According to TASK, V_O with H and F added, near the amorphous HfO2/amorphous InGaZn4O7 interface (0.6 Å into the amorphous InGaZn4O7 from interface 1) (remark: one site in one model; one charge is only metastable; the same calculation in HSE06 missed its lab check) has a +2/+1 trap level above the valence band edge of amorphous InGaZn4O7 of 4.45 eV.
According to HSE06, oxygen-vacancy–hydrogen complex near the interface of an amorphous Al2O3 film on amorphous InGaZn4O7 (6.4 Å into the amorphous InGaZn4O7 from interface 1) (remark: one site in one model; the glass itself may hold the carrier; the passivant doesn't stay bonded at the defect; includes a wider rearrangement of the stack; this method missed its lab check) has a +3/+1 trap level above the valence band edge of amorphous InGaZn4O7 of 2.01 eV.